DFT results

[r2SCAN+U+rVV10] Na4CuO3 (Cc): E_form = -1.3 eV atom⁻¹